DFT results

Calculations on K₂HgGeSe₄(100) surface (I4̄2m, no. 121) (11.9 Å film) with r²SCAN yield an electron affinity of 3.72 eV.

Calculations on Ga₃PAs₂(100) surface (C2, no. 5) (11.8 Å film) with PBEsol yield an electron affinity of 4.19 eV.

With r²SCAN, we obtain for Ca₂PdH₄(100) surface (I4/mmm, no. 139) (3.5 Å film) an electron affinity of 2.91 eV.

Calculations on the (010) surface of CdHg4SeTe4 (Imm2) (9.1 Å film) with HISS yield an electron affinity of 4.15 eV.

Calculations on Al₂SiSe(110) surface (I4̄2d, no. 122) (10.1 Å film) with HSE03 yield an electron affinity of 4.45 eV.

Calculations on SrS₃(100) surface (Aea2, no. 41) (16.9 Å film) with r²SCAN yield an electron affinity of 3.24 eV.

With PBEsol, we obtain for the (100) surface of BaCuBSe3 (C2/m) (10.3 Å film) (remark: doubtful: the cells may differ in a second way, such as a distortion that only some of them made, so their differences needn't come from the stated change) an electron affinity of 2.87 eV.

Calculations on Li₂RaGeSe₄(100) surface (I4̄2m, no. 121) (7.0 Å film) with r²SCAN yield an electron affinity of 3.53 eV.

Calculations on the (100) surface of BaSe2S (P-421m) (3.5 Å film) with r²SCAN yield an electron affinity of 3.31 eV.

With PBEsol, we obtain for a (110) surface slab of MgSbSe₂Br (about 11 Å thick (on the ordered crystal's own axes), with I for the outermost Br) an electron affinity of 4.20 eV.

With HSE06, we obtain for Zn₃SSe₂(010) surface (Cc, no. 9) (11.8 Å film) an electron affinity of 3.49 eV.

With r²SCAN+D3(BJ), we obtain for an atomically thin sheet of GeP (R3̄m, no. 166) (4 layers) an electron affinity of 4.78 eV.

Calculations on ZnTe(100) surface (P4₂/mnm, no. 136) (14.8 Å film) with HSE06 yield an electron affinity of 3.35 eV. Experimentally, ZnTe (zincblende, F-43m) has an electron affinity of 3.53 eV (300 K).

Calculations on In₃Al₂P₅(010) surface (Cm, no. 8) (6.1 Å film) with HSEsol yield an electron affinity of 4.65 eV.

With r²SCAN+D4, we obtain for the (100) surface of ferruccite (NaBF4) (Cmcm) (10.2 Å film) an electron affinity of 0.99 eV.

With PBEsol+D3, we obtain for an atomically thin sheet of InGa₃Se₃S (Pm, no. 6) (1 layer) an electron affinity of 3.97 eV.

Calculations on rutile MgF₂(110) surface (16.4 Å film) with HSE06 yield an electron affinity of 2.21 eV.

Calculations on Cu₂CdSiSe₃Te(010) surface (Cm, no. 8) (4.1 Å film) with SOGGA yield an electron affinity of 3.97 eV.

Calculations on the (10-10) surface of Cs3Cl2Br (P-3m1) (12.8 Å film) with r²SCAN yield an electron affinity of 1.25 eV.

Calculations on the (110) surface of ZrNH (F-43m) (8.8 Å film) with PBEsol yield an electron affinity of 3.01 eV.

With HSE12, we obtain for In₄P₃As(112̄0) surface (R3m, no. 160) (4.2 Å film) an electron affinity of 3.26 eV.

With HSE06, we obtain for GeSi₂(010) surface (P2₁/m, no. 11) (7.8 Å film, hydrogen-capped) an electron affinity of 3.17 eV.

With HISS, we obtain for Sn₄GeTe₅(112̄0) surface (R3̄m, no. 166) (8.8 Å film) an electron affinity of 3.89 eV.

Calculations on PdNiF₆(112̄0) surface (R3̄, no. 148) (12.3 Å film) with HISS yield an electron affinity of 7.25 eV.